DFT results

* fluorinated wurtzite ZnO(0001), with 5.6 bridging F per nm², etch step *ZnF2 + *O + HF(g) + HF(g) → *ZnF2-F + *O-H + HF(g), where F is shared with Zn and Zn (HF splitting its H-F bond over ZnF2 and O, with a second HF as the proton's relay), 1.08 nm² cell: rev-vdW-DF2//r²SCAN+rVV10 (remark: not checked against measurements; a barrierless path may exist; a higher saddle may lie on the way; other bonds change too; the polar slab has an unscreened field; the product isn't quite the equation's; the saddle covers only a later part of the step; the saddle covers only part of the step) reverse barrier (from the adsorbed products) 0.24 eV
* oxygen vacancy near the a-La2O3/a-HfO2 interface, 1.3 Å into the amorphous HfO2 from interface 1, total charge +1, reaction: H in the O vacancy → the vacancy + H on a nearby anion: HISS (remark: one path at one site in one model; the products have a lower arrangement; not checked against measurements) reverse barrier 0.73 eV, reaction energy (final less initial state) 2.04 eV
* As dangling-bond defect (Ga2In back-bonded) in the near-interface region of the Al2O3/In0.5Ga0.5As(110) stack, 1.0 Å into the In0.5Ga0.5As from interface 1, the upper (110) face of In0.5Ga0.5As against Al2O3, total charge 0, reaction: As• + H2O → As-OH + H: RPBE (remark: one path at one site in one model; the released atom ends up bonded, not free; an end point may not be fully relaxed; the climb out of an intermediate well exceeds this barrier; more than one step, with one saddle converged; not checked against measurements) reverse barrier 0.12 eV
* AlN(10-10), with one OH on each top Al and one H on each top N, etch step *Al + *OH + HF(g) + NH3(g) → *Al-F + H2O(g) + NH3(g) (HF turning OH into H2O, with NH3 as the proton's relay), 0.93 nm² cell: RPBE//r²SCAN+rVV10 (remark: not checked against measurements; a higher saddle may lie on the way; the saddle covers only a later part of the step; the saddle covers only part of the step; the surface is metastable, as it has a lower form) reverse barrier (from the adsorbed products) 0.47 eV
* Si DB (back bonds: 2 Ge, 1 O) near the HfO2/SiO2/Si0.75Ge0.25(001) interface (Si0.75Ge0.25 pseudomorphic to Si), 0.4 Å into the Si0.75Ge0.25 from interface 4, the lower (001) face of Si0.75Ge0.25 against SiO2, total charge 0, reaction: Si• + HF → Si-F + H: DFT-r2SCAN (remark: one path at one site in one model; the released atom ends up bonded, not free; an end point may not be fully relaxed; more than one step, with one saddle converged; not checked against measurements) reverse barrier 2.67 eV
* hydroxylated h-La2O3(0001) with 10.0 OH/nm², reaction O-AlEt2* + H2O → O-AlEt(OH)* + C2H6 (co-reactant's ligand exchange; following O-H* + AlEt3 → O-AlEt2* + C2H6; the grafted Al is bonded to one O and one OH of the surface), 1.20 nm² supercell: ωB97M-V//r²SCAN+rVV10 (remark: r2SCAN+rVV10 missed its lab check on barriers; a higher saddle may lie on the way; the barrier may be largely the molecule's release from another site; the saddle covers only a later part of the step; the saddle covers only part of the step) reverse barrier (from the adsorbed products) 2.05 eV
* (2×1) Ge(100) with one hydrogen atom chemisorbed on each atom of the surface dimers, etch step (*Ge)Ge(OH)3 + H2O(g) + NH3(g) → *GeH + Ge(OH)4(g) + NH3(g) (H2O breaking the last Ge-Ge back bond, with NH3 as the proton's relay; once the site has reacted with 2 H2O), cell area 1.28 nm²: r²SCAN+rVV10 (remark: this method missed its lab check on barriers; may include the relief of strain in an etched pit) reverse barrier (from the adsorbed products) 0.28 eV
* unpassivated Pt(111) surface, reaction Ti(NMe2)4 → Ti(NMe2)3* + NMe2* (dissociative adsorption), 1.07 nm² supercell: rev-vdW-DF2//r²SCAN+rVV10 (remark: r2SCAN+rVV10 missed its lab check on barriers; a higher saddle may lie on the way; its electronic state is in doubt; other bonds change too; the saddle covers only a later part of the step; the saddle covers only part of the step) reverse barrier 0.14 eV
* SiO2 on strained Si0.75Ge0.25(001), lattice-matched in-plane to Si, Si dangling bond (backed by two Si and one Ge, a centre of the Pb family) near the interface, 0.9 Å into the Si0.75Ge0.25 from interface 1, total charge 0, reaction: Si-F + H2O → Si-OH + HF: r²SCAN+rVV10 (remark: one path at one site in one model; not checked against measurements) reverse barrier 0.92 eV
* Ge dangling bond bonded to two Si atoms and one Ge atom near the interface between SiO2 and fully relaxed Si0.25Ge0.75(001), 0.9 Å into the Si0.25Ge0.75 from interface 1, total charge 0, reaction: Ge-H + H′2 → Ge-H′ + HH′: HISS (remark: one path at one site in one model; the products have a lower arrangement; the same calculation in HSE06 missed its lab check) reverse barrier 2.54 eV, reaction energy (final less initial state) 0.69 eV
* alpha-Al2O3(1-102) bearing 4.1 terminal OH/nm² and 4.1 bridging OH/nm², etch step *Al + *OH + HF(g) + NH3(g) → *Al-F + H2O(g) + NH3(g) (HF turning OH into H2O, with NH3 as the proton's relay), cell area 1.22 nm²: RPBE//r²SCAN+rVV10 (remark: not checked against measurements; a barrierless path may exist; a higher saddle may lie on the way; the saddle covers only a later part of the step; the saddle covers only part of the step) reverse barrier (from the adsorbed products) 0.48 eV
* Cl/NH-terminated β-Si3N4(0001) (6.0 Cl/nm², 6.0 NH/nm²), etch step (*N)2(*NH)SiCl + H2O(g) → (*N)2SiCl(OH)···*NH2 (H2O adding across the Si-N back bond (to *NH)), cell area 1.50 nm²: RPBE//r²SCAN+rVV10 (remark: r2SCAN+rVV10 missed its lab check on barriers; other bonds change too; the product isn't quite the equation's) reverse barrier 1.59 eV